Computed values

| Crystal | Space group | System | Theory | Remark | Formation energy from the elements [eV atom⁻¹] |
|---|---|---|---|---|---|
| LiRbS | P4/nmm | - | PBE+D3(BJ) | doubtful: it includes the strain energy of another functional's geometry | -1.33 |
| Al2BrILi2P2 | P3m1 | 1 + 1 superlattice | PBE | doubtful: it includes the strain energy of another functional's geometry | -0.20 |
| GePt2Ru2Si3 | Pm | - | revPBE | doubtful: it includes the strain energy of another functional's geometry | -0.57 |
| LiNaNbO6Ta | R3 | 2 + 2 superlattice | PBEsol | doubtful: it includes the strain energy of another functional's geometry | -2.61 |
| NbW3 | R-3m | - | r2SCAN | - | -0.06 |
| Hf2GeSiO8 | I-4 | - | AM05 | doubtful: it includes the strain energy of another functional's geometry | -2.85 |
| Ge4MoSi4WZr2 | Pmm2 | 1 + 1 superlattice | r²SCAN+SOC | doubtful: it includes the strain energy of another functional's geometry | -0.18 |
| CSn | P63mc | - | PBE | - | 0.75 |